DFT results

Q: What does r2SCAN meta-GGA give for Cu2MgLa (space group P6_3/mmc, No. 194)?
A: The calculated density is 5.78 g/cm³, the energy above the lowest-energy combination of other phases is 29 meV/atom, the cohesive energy Ec is 3.51 eV per atom and the Fermi-level density of states is 0.74 per eV per atom.

Q: What does r²SCAN+rVV10 give for La2Si3O9 (space group P63/m)?
A: The calculated density is 4.23 g/cm³, the energy above the lowest-energy combination of other phases is 56 meV/atom and the cohesive energy Ec is 6.83 eV per atom.

Task: estimate the r2SCAN meta-GGA result for alpha-strontium metatantalate.
Answer: calculated density 7.64 g/cm³, energy above the lowest-energy combination of other phases -30 meV/atom and cohesive energy Ec 7.16 eV per atom

Q: What does r2SCAN meta-GGA give for RuTmSr2O6 (space group P2_1/c, No. 14)?
A: The calculated density is 6.70 g/cm³ and the energy above the lowest-energy combination of other phases is -40 meV/atom.

Task: estimate the r2SCAN meta-GGA result for ordered Mg0.5Cd0.25Zn0.25S (space group I-42m, No. 121).
Answer: calculated density 3.29 g/cm³, energy above the lowest-energy combination of other phases 20 meV/atom and cohesive energy Ec 3.48 eV per atom

Task: estimate the r2SCAN meta-GGA result for ordered Hf0.5Ti0.5Si2 (space group Amm2, No. 38).
Answer: calculated density 6.17 g/cm³, energy above the lowest-energy combination of other phases 11 meV/atom, cohesive energy Ec 5.50 eV per atom and Fermi-level density of states 0.19 per eV per atom

Task: estimate the r2SCAN meta-GGA result for Co2TaB3 (space group Pnma, No. 62).
Answer: calculated density 10.38 g/cm³, energy above the lowest-energy combination of other phases 11 meV/atom, cohesive energy Ec 6.47 eV per atom and Fermi-level density of states 0.34 per eV per atom

Task: estimate the r2SCAN meta-GGA result for NbEuNaKO5 (space group P4/nmm, No. 129).
Answer: calculated density 4.86 g/cm³, energy above the lowest-energy combination of other phases -18 meV/atom and cohesive energy Ec 5.51 eV per atom